Calculated properties

MACE-MPA-0 (machine-learned potential) run on BaPbHfZrO6 (Pmmm) (remark: doubtful: the cell and its end members may not have kept one structure) finished: Ba2HfZrO6–Pb2HfZrO6 mixing energy (P4/mmm endmembers as reference) = -1.369 meV per atom